Computed values

- amorphous Al₂O₃ surface bearing 7.2 OH groups per nm², reaction O-H* + Ru(EtCp)2 → O-Ru(EtCp)* + EtCpH (Ru(EtCp)2 = bis(ethylcyclopentadienyl)ruthenium) at a full inhibitor layer of bis(dimethylamino)dimethylsilane (bound by SiMe2(NMe2)2 + H* → SiC4H12N* + C2H7N; 1.8 per nm²), surface cell area 1.11 nm²: ωB97M-V//r2SCAN+rVV10 (remark: not checked against measurements; one patch of a glass that a learned potential made; the slab has a lower form) transition-state energy (relative to the separated reactants) 2.91 eV, activation barrier (from the adsorbed state) 3.72 eV, shift of the transition-state energy by the inhibitor (inhibited less uninhibited surface, each at its best site) 1.88 eV, reaction energy (from the separated reactants to the adsorbed products) 2.47 eV, reaction energy (from the separated reactants to the separated products) 3.13 eV
- Al (space group Fm-3m), free-standing 0.75 nm diameter [111] nanowire, 19 atoms per repeat, 300 K, current along the wire: RPBE on rescaled r2SCAN geometries (remark: not checked against measurements) ballistic conductance 4.58 G₀, ballistic conductance per cross-sectional area 0.783 ×10¹⁵ S/m², ratio to the bulk's ballistic conductance per area 0.537, ratio to the bulk's conductivity (at the same constant relaxation time) 0.270
- clean strained-Si (001) surface (2×1, +3.0% in-plane strain), reaction 2 Bi (top layer) → Bi2(g) + a dimer vacancy (desorption of a group V dimer) at the two atoms of one dimer (bare Bi and bare Bi), 2.51 nm² supercell: HSE06-D3(BJ)//r2SCAN+rVV10 (remark: not checked against measurements; its electronic state is in doubt) reaction energy (to the separated products) 6.50 eV
- reaction Zn(C2H5)(hfac)* → Zn(hfac)* + C2H5* on Rh(111), hfac: hexafluoroacetylacetonate: optB88-vdW//rev-vdW-DF2 (remark: this method puts whole depositions too far uphill) reaction energy (each species adsorbed separately) -0.07 eV